First-principles data

| Compound | Symmetry | Theory | Theoretical band gap [eV] |
|---|---|---|---|
| Fe2SSe | C222 | DFT-LDA | 0.00 |